Compound; System; Method; Remark; Result
RhI on the Al/Rh-terminated (110) surface of RhAl; -; r2SCAN+rVV10//rev-vdW-DF2; the same calculation in rev-vdW-DF2 missed its lab check; formation energy w.r.t. Rh(s) + HI(g) + H₂(g) -1.23 eV
Si-terminated IrSi(011) slab (axes b < a < c) carrying adsorbed CH₂; -; RPBE//rev-vdW-DF2; the same calculation in rev-vdW-DF2 missed its lab check; formation energy referenced to gas-phase CH₄ and H₂ 1.16 eV
carbon adatom on iodine-precovered rhodium (111) (4.0 × 10¹⁴ I atoms/cm²); 1.01 nm² cell; r2SCAN+rVV10//rev-vdW-DF2; "the same calculation in rev-vdW-DF2 missed its lab check on clean surfaces; the slab's lower magnetic state isn't used"; "formation energy referenced to gas-phase CH₄ and H₂ 1.88 eV; coverage-induced change in adsorption energy from the clean surface (positive if weaker) 0.48 eV"
hydrogen adatom on CH₃C-precovered iridium (111) (5.8 × 10¹⁴ CH₃C per cm²); 1.03 nm² cell; RPBE//rev-vdW-DF2; the same calculation in rev-vdW-DF2 missed its lab check on clean surfaces; "ΔE_form, H₂(g) reference -0.19 eV; coverage-induced change in adsorption energy from the clean surface (positive if weaker) 0.18 eV"
CH₃CHCH on the Al/Ni-terminated (110) surface of NiAl; -; RPBE//rev-vdW-DF2; the same calculation in rev-vdW-DF2 missed its lab check; formation energy referenced to gas-phase CH₄ and H₂ 3.87 eV
substitutional N at the O site in amorphous InGaZnO₄; at an O site originally bonded to Ga at 1.83 Å, Ga at 1.85 Å, Zn at 1.96 Å, Fermi level at the conduction band minimum, against ½N2 and ½O2; HSE06 hybrid DFT; "a learned potential made the glass; not checked against measurements, and a related check on crystals missed; one site in one model"; "E_form, charge state +1 5.93 eV; E_form, charge state -1 4.01 eV"
CH₂CCH adsorbate on NiSi₂(111), Si-terminated; -; RPBE//rev-vdW-DF2; the same calculation in rev-vdW-DF2 missed its lab check; formation energy referenced to gas-phase CH₄ and H₂ 4.66 eV
CH₃CH₂CH₂ on the Si/Ti-terminated (0001) surface of Ti₅Si₃; -; optB88-vdW//rev-vdW-DF2; "the same calculation in rev-vdW-DF2 missed its lab check; the program warned about an electronic state"; formation energy referenced to gas-phase CH₄ and H₂ 0.35 eV
BH₂ adsorbed on the Ru(101̄1) surface; -; optB88-vdW//rev-vdW-DF2; the same calculation in rev-vdW-DF2 missed its lab check; formation energy referenced to gas-phase BH₃ and H₂ -2.45 eV
nitrogen substituting for oxygen in amorphous indium gallium zinc oxide (In:Ga:Zn = 3:2:1); at an O site originally bonded to Ga at 1.86 Å, Ga at 1.95 Å, In at 2.15 Å, Fermi level at the conduction band minimum, against ½N2 and ½O2; DD-PBE0; "a learned potential made the glass; not checked against measurements, and a related check on crystals missed; a single hole may be bound too weakly; one site in one model"; E_form, charge state 0 4.36 eV
SiHCH₃(ads) on Si-terminated WSi₂(112), tetragonal phase; -; rev-vdW-DF2; this method missed its lab check; ΔE_form with CH₄, SiH₄ and H₂ gases as the energy reference -0.51 eV
CH₂OH on (010)-oriented NiSi with a mixed Ni/Si terminating layer (crystal axes chosen so that b < a < c); -; optB88-vdW//rev-vdW-DF2; the same calculation in rev-vdW-DF2 missed its lab check; ΔE_form with CH₄, H₂O and H₂ gases as the energy reference 0.32 eV
Ta(CH₂) adsorbate on TaSi₂(101̄2), Si-terminated; -; optB88-vdW//rev-vdW-DF2; the same calculation in rev-vdW-DF2 missed its lab check; formation energy w.r.t. Ta(s) + CH₄(g) + H₂(g) 1.14 eV
(N₂)_i in amorphous In–Ga–Zn–O (In:Ga:Zn = 1:4:1); at a site beside a void where it rests at charge 0 as an N2 molecule, with N bonded to no metal, and N bonded to no metal, Fermi level at the conduction band minimum, against N2 gas; HSE06 (relaxed in HSE06); "a learned potential made the glass; not checked against measurements; without dispersion; one site in one model"; E_form, charge state 0 1.92 eV
Ti(NH₂)Cl₂ on the N/Ti-terminated (100) surface of TiN; -; optB88-vdW//rev-vdW-DF2; the same calculation in rev-vdW-DF2 missed its lab check; formation energy relative to Ti(s), HCl(g), NH₃(g) and H₂(g) -5.56 eV
interstitial F in amorphous In-Ga oxide (In:Ga = 1:5); at a site where it rests at charge -1 as a fluoride ion, with F bonded to Ga at 1.86 Å, Ga at 2.16 Å, Fermi level at the conduction band minimum, against ½F2; r2SCAN meta-GGA; "a learned potential made the glass; not checked against measurements; one site in one model"; E_form, charge state -1 -3.17 eV
interstitial O in amorphous In-Ga-Zn oxide (In:Ga:Zn = 1:1:2); at a site where it rests at charge 0 as a peroxide ion, with O bonded to Zn at 2.01 Å, In at 2.17 Å, and O bonded to Zn at 1.97 Å, In at 2.29 Å, Fermi level at the conduction band minimum, against ½O2; HSE06 hybrid DFT; "a learned potential made the glass; not checked against measurements, and a related check on crystals missed; one site in one model"; E_form, charge state 0 0.55 eV
F_i in a-Ga₂O₃; at a site where it rests at charge -1 as a fluoride ion, with F bonded to Ga at 1.92 Å, Ga at 1.92 Å, Fermi level at the conduction band minimum, against ½F2; HISS; "a learned potential made the glass; not checked against measurements; one site in one model"; E_form, charge state -1 -4.25 eV
Al(CH3CH(CH2)CH3)(EtCp) adsorbed on Al/Ir-terminated IrAl(110); -; RPBE//rev-vdW-DF2; the same calculation in rev-vdW-DF2 missed its lab check; formation energy w.r.t. Al(s) + CH₄(g) + H₂(g) 9.85 eV
atomic Al adsorbed on Al-terminated θ-CuAl2(001) precovered with 10.9 Al per nm²; 1.46 nm² cell; rev-vdW-DF2; "this method missed its lab check on clean surfaces; an adsorbed state may be short-lived"; "E_f vs. bulk Al -0.09 eV; coverage-induced change in adsorption energy from the clean surface (positive if weaker) -0.15 eV"
CH3NH adsorbed on Co/Si-terminated CoSi(100); -; rev-vdW-DF2; this method missed its lab check; ΔE_form with CH₄, NH₃ and H₂ gases as the energy reference -0.12 eV
H_i in a-In-Ga-Zn-O (In:Ga:Zn = 2:1:3); mean over sites, Fermi level at the conduction band minimum, against ½H2; DD-PBE0; "a learned potential made the glass; not checked against measurements"; "E_form, charge state +1 -0.47 eV; formation energy in charge state -1 (hydride configurations only for charge -1) 0.87 eV"
SiClI adsorbate on NbSi₂(101̄2), Si-terminated; -; optB88-vdW//rev-vdW-DF2; "the same calculation in rev-vdW-DF2 missed its lab check; some starts fell apart, so it may be short-lived"; reaction energy of formation from gaseous HCl, SiH₄, HI and H₂ -2.32 eV
Ru(cyclo[CCHCHCHCHCH]) adsorbed on Ru/Si-terminated CsCl-type RuSi(110); -; optB88-vdW//rev-vdW-DF2; the same calculation in rev-vdW-DF2 missed its lab check; formation energy w.r.t. Ru(s) + CH₄(g) + H₂(g) 7.40 eV
atomic C adsorbed on Si-terminated CoSi2(111) precovered with 16.1 Si per nm²; 1.12 nm² cell; r2SCAN+rVV10//rev-vdW-DF2; "the same calculation in rev-vdW-DF2 missed its lab check on clean surfaces; the surface itself rearranges"; "formation energy referenced to gas-phase CH₄ and H₂ 3.05 eV; coverage-induced change in adsorption energy from the clean surface (positive if weaker) 0.04 eV"
Mo(NH₂)Cl₂ adsorbate on the mixed molybdenum/nitrogen termination of beta-Mo₂N(001); -; RPBE//rev-vdW-DF2; "the same calculation in rev-vdW-DF2 missed its lab check; some starts fell apart, so it may be short-lived"; formation energy relative to Mo(s), HCl(g), NH₃(g) and H₂(g) -2.38 eV
interstitial F in amorphous In-Ga-Zn oxide (In:Ga:Zn = 1:3:2); at a site where it rests at charge -1 as a fluoride ion, with F bonded to Ga at 1.91 Å, Zn at 2.16 Å, Fermi level at the conduction band minimum, against ½F2; HSE06 hybrid DFT; "a learned potential made the glass; not checked against measurements; one site in one model"; E_form, charge state -1 -3.57 eV
interstitial H near the interface of HfO₂/SiO₂ on Si(001); 1.0 Å into the Si from interface 1, the upper (001) face of Si against SiO2, bonded to 2 Si at charge +1, bonded to 1 Si at charge -1, Fermi level at the VBM of Si, against H2 molecules; HISS; "one site in one model; probably a metastable form; its depth differs with its charge; not checked against measurements"; E_form(q = -1) 2.24 eV
atomic N adsorbed on Si-terminated TiSi(210) (axes b < c < a); -; r2SCAN+rVV10//rev-vdW-DF2; the same calculation in rev-vdW-DF2 missed its lab check; formation energy referenced to gas-phase NH₃ and H₂ -0.29 eV
Mo(CH3)Cp2Cl adsorbed on Mo(110); -; RPBE//rev-vdW-DF2; "the same calculation in rev-vdW-DF2 missed its lab check; some starts fell apart, so it may be short-lived"; formation energy relative to Mo(s), CH₄(g), HCl(g) and H₂(g) 11.49 eV
Ti(cyclo[CCHCHCHCH])(CH3)2Cp adsorbed on Si-terminated C54-TiSi2(111); -; RPBE//rev-vdW-DF2; the same calculation in rev-vdW-DF2 missed its lab check; formation energy w.r.t. Ti(s) + CH₄(g) + H₂(g) 14.01 eV
SiCH₂CHCH₂* on the Ni-terminated δ-Ni₂Si(100) surface (axes b < a < c); -; optB88-vdW//rev-vdW-DF2; the same calculation in rev-vdW-DF2 missed its lab check; ΔE_form with CH₄, SiH₄ and H₂ gases as the energy reference 1.31 eV